Pb2GeS4 (P2_1/c) by an optimally tuned hybrid (PBE-based, with a spin-orbit correction) -> theoretical direct–fundamental bandgap difference (optimally tuned hybrid functional) 0.16 eV
HfPtAl (P-62m) by r2SCAN -> volume 17 A^3/atom
Tb3Al (Pm-3m) by r2SCAN (remark: 4f moments left out; the magnetic order is undecided) -> magnetization M 0.2 μB per atom
TiS3 (P21/m) by the study of doping limits (r2SCAN+rVV10, against HSE06's band edges) -> CBM energy minus n-type Fermi-level pinning energy -0.96 eV, p-type dopability limit above the valence band edge -0.62 eV
In3Se4 (C2/m) by r2SCAN -> volume 28 A^3/atom
LaAu2(031) (Imma) by PBEsol -> E_surf 1.0 J m-2
SrMg3SiN4 (I4_1/a) by an estimate of Ce³⁺'s light (r2SCAN+U ΔSCF and a learned potential's force constants) -> estimated Ce³⁺ Stokes shift 0.23 eV, estimated bandwidth of each component of the Ce³⁺ emission doublet at room temperature 188 meV
GaGeSe (R-3m) by r2SCAN+D4 -> density 5.07 g/cm³, ΔE vs. competing phases 8 meV atom⁻¹
Rh2AuSn4 (C2/m) by r2SCAN -> theoretical energy band gap 0.0 eV
BaCd3Zn8Te12 (P1) by HSEsol -> magnetization M 0.0 μB per atom
lanthanum sulfide iodide (Pbca) by r2SCAN -> density 5.08 g/cm³, ΔE vs. competing phases 20 meV atom⁻¹, atomization energy per atom 4.92 eV atom⁻¹; vs lab value: density = 5.18 g/cm³ (orthorhombic, X-ray density)
RuSn (Pm-3m) by r2SCAN -> formation energy from the elements -0.1 eV atom⁻¹